DFT results

zinc blende ZnO with Co on 4.17% of the cation sites, stress-free, one quasi-random Zn46Co2O48 cell by r2SCAN+rVV10 => ECN of Zn 4.0, average length of bonds to Zn 1.965 angstrom, ECN of Co 4.0, average length of bonds to Co 1.967 angstrom, ECN of O 4.0, average length of bonds to O 1.965 angstrom
calcium-doped ZnO, hexagonal BN-like polymorph with planarity enforced, 8.33% cation-site doping, clamped to the wurtzite phase's (0001) plane at +2% biaxial strain, one quasi-random Zn44Ca4O48 cell by r2SCAN+rVV10 => ECN of Zn 3.5, average length of bonds to Zn 1.938 angstrom, ECN of Ca 4.6, average length of bonds to Ca 2.189 angstrom, ECN of O 3.5, average length of bonds to O 1.949 angstrom
wurtzite ZnS with Cd on 16.7% of the cation sites, stress-free, one quasi-random Zn40Cd8S48 cell by r2SCAN+rVV10 => ECN of Zn 4.0, average length of bonds to Zn 2.333 angstrom, ECN of Cd 4.0, average length of bonds to Cd 2.504 angstrom, ECN of S 3.9, average length of bonds to S 2.353 angstrom
anatase-type TiO₂ with Ti-site co-doping by 4 Zn and 8 Sb per 12 formula units, lowest arrangement found, stress-free, space group Cm by r2SCAN+rVV10 (remark: not checked against measurements) => ECoN(Zn) 5.8, maximum deviation of zinc from its ideal crystallographic position 0.13 angstrom, maximum deviation of oxygen from its ideal crystallographic position 0.17 angstrom